Simulation summary

Formula  Symmetry  Case  Method  ħω_max [meV]
SnIrHo  P-62m  -  r2SCAN  24
wurtzite InP  P63mc  holes  PBEsol on HSE06 bands + SOC  42
Sc4Sn2CN  P-3m1  -  r2SCAN  75
AgNi₃CaB  P6/mmm  -  r2SCAN  81
Mg2Si  Pnma  -  r2SCAN  44
Pt₅Pd₂Zr  I4/mmm  -  r2SCAN  26
CuHfSiAs  P4/nmm  -  r2SCAN  43
Heusler Rh2CuSn  Fm-3m  -  PBEsol + SOC  30
TaW3  Immm  -  PBEsol + SOC  27
SnPd₂SrSi  P4/nmm  -  PBEsol + SOC  40
osbornite (titanium mononitride)  -  -  r2SCAN  74
TaMo3  Immm  -  r2SCAN  33